Calculated properties

- TiSi2-on-C54-TiSi2(131) thermal ALD (axes a < b < c, Si/Ti-terminated surface) with Ti(N(CH3)2)4 and SiH3N(CH3)2 dosed in that order, doses: 10 Pa for 2 s then 100 Pa for 10 s, with 5 s purges: a mean-field microkinetic model on optB88-vdW//rev-vdW-DF2 (worse than guessing on published processes) (remark: this model missed its lab check; the model has no sink for the precursor's carbon, so any that stays limits growth; saturation is unsure, as dense layers rebuild the surface; no growth of TiSi2, with solid SiC favoured; that may be false, as this functional puts deposition too far uphill) net Si atom uptake per ALD cycle at 100 °C 0.00 atoms/nm², net Ti atom uptake per ALD cycle at 100 °C 0.00 atoms/nm²